Calculated properties

[HSE06 on r2SCAN geometries] low-density amorphous InGaZnO4 (5.24 g/cm³), O atom (bonded to 1 In, 1 Ga and 1 Zn at 1.81 to 2.13 Å), non-defective cell, melt-quench realization 2 (remark: such values missed their lab check; a learned potential made the glass): quadrupole coupling C_Q of ¹⁷O = 6.32 MHz
[HSE06 on r2SCAN geometries] amorphous InGaZnO_x (In/Ga/Zn molar ratio 4/1/1), O atom (bonded to 2 In and 2 Zn; 3.40 Å from the defect) at interstitial H (charge -1; as a hydroxyl; nearest metals Zn at 2.3 Å, Ga at 2.5 Å, In at 2.5 Å, Zn at 2.7 Å and Ga at 2.8 Å) (remark: such values missed their lab check; a learned potential made the glass; it may ionize in a larger cell; metals trap two of the electrons, and in HSE06 such forms are almost never as stable as charge +1): quadrupole coupling C_Q of ¹⁷O = 1.42 MHz
[r²SCAN] amorphous In-Ga-Zn oxide (In:Ga:Zn = 1:3:2), O atom (bonded to 2 Ga and 1 Zn; 3.27 Å from the defect) at an O vacancy (charge +2; the missing O was bonded to 1 In, 1 Ga and 1 Zn; nearest metals Zn at 1.7 Å, Ga at 2.0 Å, In at 2.3 Å, Ga at 2.6 Å and Ga at 2.8 Å) (remark: such values missed their lab check; a learned potential made the glass): quadrupole coupling C_Q of ¹⁷O = 4.66 MHz, field-gradient asymmetry η = 0.86
[r²SCAN] amorphous In-Zn-O with In:Zn = 1:3, O atom (bonded to 4 Zn; 2.98 Å from the defect) at interstitial H (charge +1; as a hydroxyl; nearest metals Zn at 2.3 Å, In at 2.5 Å, Zn at 2.7 Å, Zn at 2.7 Å and Zn at 2.8 Å) (remark: such values missed their lab check; a learned potential made the glass; includes a lasting rearrangement of the glass): quadrupole coupling C_Q of ¹⁷O = -1.86 MHz, field-gradient asymmetry η = 0.68